DFT results

Ir1 Mo1 Nb1 Ti1 (F$\bar{4}$3m) by PBEsol+SOC → DOS within ~0.2 eV of E$_F$ 0.387 states/eV per atom
AlB2-type MnB$_2$, +1.5% strain along the [1$\bar{1}$00] axis, no transverse cell relaxation by MS2 → DOS within ~0.4 eV of E$_F$ 0.176 states/eV per atom, largest atomic spin magnetic moment 2.844 μB [lab value: unstrained MnB2 (P6/mmm): ordered moment 2.6 μB (for Mn, 77 K)]
Al1 Bi1 Mg2 O6 (R3) by SevenNet-l3i5 (machine-learned potential) → stiffness matrix element C44 80.93 GPa, Poisson's ratio (Hill) 0.278, longitudinal acoustic velocity (polycrystalline average) 6.814 km s⁻¹, polycrystalline shear wave velocity 3.779 km s⁻¹, Debye temperature derived from elastic moduli 562.4 K
Cd1 Pb1 S3 Sn1 (P3m1), (0001) biaxial strain, ε = -0.75% by r2SCAN meta-GGA → wavenumber of the lowest-lying optical phonon at the Brillouin zone centre (negative if imaginary) 46.08 cm-1
N4 Ta2 Ti1 Zr1 (Pmm2) by DFT (PBEsol) → DOS within ~0.2 eV of E$_F$ 0.358 states/eV per atom, polycrystalline shear modulus in the Voigt-Reuss-Hill approximation 173.6 GPa, VRH Young's modulus 439.2 GPa, Poisson's ratio (Hill) 0.265, longitudinal acoustic velocity (polycrystalline average) 7.025 km s⁻¹, polycrystalline shear wave velocity 3.970 km s⁻¹
As1 Ba1 O8 P1 Zr1 (Cm), -2.4% (001) biaxial strain, out-of-plane dimension fixed by DSH → calculated minimum direct band gap 8.323 eV
Mg2Cd2HgSeTe4 (Cm) by DSH → calculated energy band gap 2.00 eV
Na3BiS4 (I-43m) by HSE06 hybrid DFT → calculated minimum direct band gap 2.006 eV
Ti4 W1 (I4/m) by rev-vdW-DF2 (remark: doubtful: it includes the strain energy of another functional's geometry) → heat of formation 0.02 eV per atom
Mn1 Ni1 O6 Pd1 (P312) by SCAN+rVV10 → calculated energy band gap 1.09 eV
Si1 Ti1 V1 (P4/nmm), +2% axial strain in the [100] direction by DFT (PBEsol) → DOS within ~0.2 eV of E$_F$ 0.520 states/eV per atom, elastic strain energy -0.442 meV/atom, tension-positive uniaxial stress -0.625 GPa
C2 Ta1 Ti1 (P4mm) by DFT-LDA (remark: doubtful: it includes the strain energy of another functional's geometry) → heat of formation -0.85 eV per atom
Cu1 Ru1 Sc1 Zr1 (F$\bar{4}$3m), keeping the ScZrRuIr lattice by sX-LDA → DOS within ~0.2 eV of E$_F$ 0.514 states/eV per atom
Mg1 Pb4 S5 (Immm) by N12-SX → calculated energy band gap 1.10 eV
Br6 Cs1 Ge1 Sc1 (P312) by SevenNet-0 (machine-learned potential) (remark: without LO-TO splitting) → top zone-centre optical mode 211 cm-1
Na2LiRhH6 (P-3m1), +1.6% biaxial strain in the (0001) plane by RS-DDH → calculated minimum direct band gap 5.791 eV